First-principles data

We ran ωB97M-V//ωB97X-D3(BJ) on the gas-phase dissociative ionization e⁻ + Mo(NtBu)Cl → MoCl + NtBu⁺ (rearranged) + 2 e⁻ (remark: not checked against measurements) and found that its 0 K thermochemical threshold energy is 10.49 eV. When the gas-phase reaction Ir(allyl)(chd) → Ir(chd) + allyl (chd: 1,3-cyclohexadiene) is calculated with a collision-limit estimate on CCSD(T)//PBE0-D3(BJ) (remark: not checked against measurements; the program warned about an electronic state), the log10 of the upper-bound first-order rate constant (s⁻¹) in the high-pressure limit at 200 °C is -24.2, the log10 of the upper-bound first-order rate constant (s⁻¹) in the high-pressure limit at 300 °C is -16.5 and the log10 of the upper-bound first-order rate constant (s⁻¹) in the high-pressure limit at 400 °C is -11.1. When an adsorbed molybdenum cluster of 4 atoms on clean α-Al2O3(0001) (lowest-energy structure found, unreacted with the surface) is calculated with HSE06+D3(BJ)//r²SCAN+rVV10 (remark: the same calculation in r2SCAN+rVV10 missed its lab check; the program warned about an electronic state; the flat form isn't level), the energy gain per atom on clustering of isolated adatoms (positive if clustering is favourable) is 1.91 eV, the mean adsorption energy per atom relative to free atoms (positive = exothermic) is 3.25 eV and the splitting energy into 2-atom + 2-atom adsorbed clusters is 2.59 eV. When a Ga atom (neighbours O at 1.90, 1.91, 1.94 and 1.95 Å; nearest metal Ga at 2.66 Å; 2.36 Å from the defect) at an O vacancy (charge +1; the missing O was bonded to 3 Ga; nearest metals Ga at 1.9 Å, Ga at 2.1 Å, Ga at 2.4 Å, Ga at 2.4 Å and Ga at 3.2 Å) in amorphous gallium-zinc oxide (5:1 Ga:Zn) is calculated with DFT-r2SCAN (remark: not checked against measurements; a learned potential made the glass; this method's Ga and In couplings were 30 to 70% too small in two measured radicals; the isotropic part lacks core polarization; this form is never the stable one in HSE06), the isotropic hyperfine coupling a_iso of gallium-69 is 967 MHz, the principal value of A(⁶⁹Ga) with the smallest magnitude is 920 MHz, the intermediate-magnitude principal component of the gallium-69 hyperfine interaction is 925 MHz and the largest-magnitude principal component of the gallium-69 hyperfine interaction is 1057 MHz. We ran rev-vdW-DF2 on CH2C(CH)OH* → CHC(CH)OH* + H* on Ni(111) (remark: not checked against measurements) and found that its reaction energy relative to isolated adsorbed species, without coadsorbate interactions is -0.16 eV. We ran PBE0-D3(BJ)//ωB97X-D3(BJ) on the gas-phase dissociative electron attachment e⁻ + SnF4(NMe3) → SnF3(NMe3) + F⁻ (remark: not checked against measurements) and found that its 0 K thermochemical threshold energy is 1.42 eV. When the gas-phase reaction GaH2(NEt2) → GaH3 + EtN=CHMe is calculated with transition-state theory on ωB97M(2)//PBE0-D3(BJ) (remark: not checked against measurements), the log10 of the high-pressure-limit unimolecular rate constant k∞ in s⁻¹ at 200 °C is -3.0, the log10 of the high-pressure-limit unimolecular rate constant k∞ in s⁻¹ at 300 °C is -0.1 and the log10 of the high-pressure-limit unimolecular rate constant k∞ in s⁻¹ at 400 °C is 1.9. We ran PBE0-D3(BJ)//ωB97X-D3(BJ) on the gas-phase ion-pair formation e⁻ + Te(NMe2)(OH) → Te(NMe2)⁺ + OH⁻ + e⁻ (remark: not checked against measurements) and found that its 0 K thermochemical threshold energy is 8.52 eV.